Simulation summary

Compound; Symmetry; Method; ω_max [cm⁻¹]; ⟨ω_ph⟩ [cm⁻¹]; Debye temperature from the mean phonon frequency [K]; Largest gap in the phonon spectrum [cm⁻¹]; Phonon zero-point energy E_ZP [meV per atom]; Gravimetric heat capacity at constant volume (298 K) [J/g·K]
Co1 O6 Pt3; Cmmm; r²SCAN+U; 776; 395; 758; 21; 73.5; 0.244